r²SCAN run on monoclinic Ta3WAs4 (#5) finished: W-site bond length averaged over the 6 nearest neighbours = 2.593 Å
r²SCAN+rVV10 run on monoclinic HfWS2Se2 (#12) finished: W-site bond length averaged over the 6 nearest neighbours = 2.523 Å
r²SCAN+D3(BJ) run on monoclinic WSeTe (#6) finished: W-site bond length averaged over the 6 nearest neighbours = 2.626 Å
r²SCAN+D3(BJ) run on ZrW2S6 (C2/m) finished: W-site bond length averaged over the 6 nearest neighbours = 2.453 Å